First-principles data

We ran GGA-PBEsol on Ti2ZrScP2 (I4mm) and found that its formation energy is -1.3 eV per atom.
We ran r²SCAN on Fe5Si (Cmmm) (remark: doubtful: it relaxed to a cell whose proportions differ from the given one's by over 8%) and found that its formation energy is -0.1 eV per atom.
We ran HSE on Y2LaB6 (R-3m) and found that its formation energy is -0.5 eV per atom.
We ran r²SCAN on Pd7ScGe2 (I4/mmm) and found that its formation energy is -0.7 eV per atom.
We ran HSE06+D3(BJ) on an ultrathin sheet of Mo4TiS8Se2 (Cm) (1-layer) (remark: doubtful: it includes the strain energy of another functional's geometry) and found that its formation energy is -0.9 eV per atom.
We ran MACE-MPA-0 (machine-learned potential) on CuYGdO4 (Cmcm) and found that its formation energy is -2.8 eV per atom.
We ran GGA-PBEsol on PdMg2O4 (Cmmm) and found that its formation energy is -1.8 eV per atom.
We ran GGA-PBEsol on Hf2PtSi3 (Fmmm) and found that its formation energy is -0.7 eV per atom.